First-principles data

crystal & symmetry & case & theory & result \\
\hline
TiRuSb2 & P-3m1 & element: Sb & a learned potential, harmonic, on a structure that the potential relaxed and DFT didn't & wavenumber of the lowest-lying q = 0 optical phonon computed with an ML potential (negative for an unstable mode) 145 1/cm; highest Γ-point phonon frequency without LO-TO splitting (machine-learning potential) 243 1/cm; lowest cell-doubling zone-boundary phonon frequency (MLIP, imaginary modes shown as negative) 53 1/cm; imaginary soft-mode frequency from an ML potential (most negative value, 0 if none) 0 1/cm; phonon ω_max (MLIP) 279 1/cm; first moment of the normalised phonon DOS from a machine-learned potential 169 1/cm \\
YIrGa & Pnma & - & r2SCAN meta-GGA & formation energy per atom -0.94 eV atom⁻¹ \\
Ba2MgIn2As4 & C222 & - & HSE06 hybrid DFT & computed VBM–CBM gap 0.81 eV \\
Mg2PdGa & F-43m & - & r2SCAN meta-GGA & cell volume per atom 16.4 A^3/atom \\